Calculated properties

Compound	Space group	Method	Remark	⟨d⟩ from the Ti site to its 6 NNs [angstrom]
O8SiTi2W	#6	r2SCAN	-	1.959
Cl4Ti	#13	PBE+D3(BJ)	-	2.372
O8Si3Ti	#12	r2SCAN	-	1.926
Ti2S3Se	Cm	PBE+D3(BJ)	-	2.461
MoN2Ti	#194	LDA	doubtful	2.142
PtS4Ti	#10	PBE+D3(BJ)	-	2.428
AlN3Ti2	#12	r2SCAN	-	2.109
TiSnSe4	P2/m	PBE+D3(BJ)	-	2.573